With HSE06 ΔSCF on r2SCAN+rVV10 geometries, we obtain for an O atom (in C4H10GaO3; bonded to 2 O) of the adsorbed product of the step O-GaEt2* + O3 → O-GaEt(OOOEt)* (earlier: GaEt3 binds at O-H and loses Et as C2H6) on α-cristobalite SiO2(101) slab with single (Q3) silanols at a coverage of 4.9 nm⁻² (0.61 nm⁻² coverage) (remark: not checked against measurements; the product may have lower forms; less sure, as electrons probably drifted into a level that the hole pulls down) a core-level O 1s binding-energy shift (relative to O bonded to 2 O in gaseous O3) of -7.50 eV.

With LAK ΔSCF on r2SCAN geometries, we obtain for an O atom (bonded to 2 Zr at 2.13 to 2.23 Å and 2 Hf at 2.16 to 2.23 Å; 2.8 Å from the defect's centre; 4.1 Å into the orthorhombic Hf0.5Zr0.5O2 from the electrode's outer plane that the polarization points towards) at interstitial F (2.5 Å into the orthorhombic Hf0.5Zr0.5O2 from the electrode's outer plane that the polarization points towards) in a stack of W(001)/orthorhombic Hf0.5Zr0.5O2/W(001) stack with 6.0 extra O atoms per nm² (remark: atoms' shifts narrowly missed their lab check; one small model of the interface; the stack has a lower, rebuilt form; includes a wider rearrangement of the stack) a core-level O 1s binding-energy shift (relative to the same atom without the defect) of -0.43 eV.

Calculations on an O atom (bonded to C and Ti; accepting an H bond from N; one of 4 alike) of intact adsorbed Ti(OMe)4 on β-Si3N4 (0001) with surface densities of 6.0 nm⁻² for NH2 and 6.0 nm⁻² for NH (0.67 nm⁻² coverage) with PBEsol ΔSCF on r2SCAN+rVV10 geometries (remark: not checked against measurements) yield a core-level O 1s binding-energy shift (relative to O bonded to C and Ti in gaseous Ti(OMe)4) of -1.65 eV.

Calculations on an O atom (bonded to 2 Si at 1.62 to 1.63 Å with an angle of 132°; 2.6 Å from the defect's centre; 2.2 Å into the amorphous SiO2 from the SiO2/HfO2 interface nearest the channel's upper face) at an O vacancy (charge 0; 1.0 Å into the amorphous SiO2 from the SiO2/HfO2 interface nearest the channel's upper face) in a stack of film of HfO2 on SiO2-covered Si(110) with HSE06 ΔSCF (remark: atoms' shifts narrowly missed their lab check; one small model of the interface) yield a core-level O 1s binding-energy shift (relative to the mean line inside the amorphous SiO2 on the channel's upper face without the defect) of -0.11 eV.

With HSE06 ΔSCF, we obtain for an O atom (bonded to 1 Al at 1.90 Å and 2 Ge at 1.90 to 1.91 Å; 4.2 Å from the defect's centre; 0.6 Å into the amorphous Al2O3 from the interface) at a Ge dangling bond (backed by three Ge) with N in place of the Ge (charge 0; 1.2 Å into the Ge from the interface) in a stack of Al2O3/Ge(001) (remark: atoms' shifts narrowly missed their lab check; one small model of the interface) a core-level O 1s binding-energy shift (relative to the same atom without the defect) of -0.03 eV.

Calculations on rhenium at the indium position in bixbyite indium oxide (space group #206) (charge +4, on the In site with 6 O at 2.13 to 2.23 Å, atom: O with 1 Re at 1.83 Å and 3 In at 2.38 to 2.49 Å, 1.8 Å from the defect) with PBEsol ΔSCF on r2SCAN geometries (remark: such values missed their lab check) yield a core-level O 1s binding-energy shift (relative to the perfect crystal) of 2.50 eV.

Calculations on an O atom (bonded to Ru, and to Si of the surface; one of 2 alike) of intact adsorbed RuO4 on Si0.5Ge0.5(100)-(2×1), with one Cl on each dimer atom (coverage 0.82 per nm²) with PBEsol ΔSCF on r2SCAN+rVV10 geometries (remark: not checked against measurements; one random arrangement of the alloy; at best metastable, as a reacted form is lower; a bond of the surface opens; less sure, as electrons probably drifted into a level that the hole pulls down) yield a core-level O 1s binding-energy shift (relative to O bonded to Ru in gaseous RuO4) of -2.73 eV.

With r2SCAN ΔSCF on HSE06 geometries, we obtain for an O atom (bonded to 3 Hf at 2.04 to 2.11 Å; 2.5 Å from the defect's centre; 3.8 Å into the amorphous HfO2 from the interface) at an O vacancy (charge +1; spin moment 1 μB; 3.2 Å into the amorphous HfO2 from the interface) in a stack of HfO2/Si(001) (remark: atoms' shifts narrowly missed their lab check; one small model of the interface; the mean of any spin-split line) a core-level O 1s binding-energy shift (relative to the mean line inside the amorphous HfO2 without the defect) of 0.75 eV.

With PBEsol ΔSCF on HSE06 geometries, we obtain for an O atom (bonded to 3 Al at 1.78 to 1.88 Å; 2.5 Å from the defect's centre; 3.1 Å into the amorphous Al2O3 from the interface) at an O vacancy (charge 0; 3.7 Å into the amorphous Al2O3 from the interface) in a stack of amorphous Al2O3 on amorphous SiO2 (remark: atoms' shifts narrowly missed their lab check; one small model of the interface) a core-level O 1s binding-energy shift (relative to the mean line inside the amorphous Al2O3 without the defect) of -0.42 eV, an initial-state part of the O 1s shift (relative to the mean line inside the amorphous Al2O3 without the defect) of -0.11 eV and a final-state (screening) part of the O 1s shift (relative to the mean line inside the amorphous Al2O3 without the defect) of -0.31 eV.

With HSE06 ΔSCF on r2SCAN geometries, we obtain for an O atom (of a hydroxyl; neighbours Zn at 2.08 Å (which has 3 O), In at 2.15 Å (6 O), In at 2.43 Å (6 O); H at 0.968 Å; 0.97 Å from the defect) at interstitial H (charge -1; as a hydroxyl; nearest metals Zn at 2.5 Å, In at 2.6 Å, In at 2.7 Å, In at 2.7 Å and In at 2.7 Å) in a-InGaZnO4 obtained at a quenching rate of 3 K ps⁻¹ (remark: a learned potential made the glass; metals trap two of the electrons, and in HSE06 such forms are almost never as stable as charge +1; includes a lasting rearrangement of the glass; without the cell's charged background, about 0.2 eV higher per unit of positive charge) a core-level O 1s binding-energy shift (relative to its element's mean in the defect-free film) of 1.48 eV.

Calculations on an O atom (bonded to 3 Al at 1.72 to 1.87 Å; 1.8 Å into the amorphous Al2O3 from the interface) in a stack of Al2O3 on gallium-terminated (001) GaSb with r2SCAN ΔSCF on HSE06 geometries (remark: atoms' shifts narrowly missed their lab check; one small model of the interface) yield a core-level O 1s binding-energy shift (relative to the mean line inside the amorphous Al2O3) of -0.37 eV.

Calculations on an O atom (bonded to 1 Si at 1.71 Å and 3 Hf at 2.26 to 2.33 Å; 2.0 Å into the amorphous HfO2 from the SiO2/HfO2 interface nearest the channel's upper face) in a stack of HfO2/SiO2/Si0.5Ge0.5(001) (channel strained to Si) with PBEsol ΔSCF on HSE06 geometries (remark: atoms' shifts narrowly missed their lab check; one small model of the interface; the alloy is an ordered stand-in; a final state kept from drawing electrons into an empty level; includes this model's interface dipole) yield a core-level O 1s binding-energy shift (relative to the mean line inside the amorphous SiO2 on the channel's upper face) of -0.31 eV, an initial-state part of the O 1s shift (relative to the mean line inside the amorphous SiO2 on the channel's upper face) of 0.60 eV and a final-state (screening) part of the O 1s shift (relative to the mean line inside the amorphous SiO2 on the channel's upper face) of -0.91 eV.